With r²SCAN, we obtain for K3Na3(NO2)Br5 (space group P-1) a ΔE_f of -1.6 eV atom⁻¹.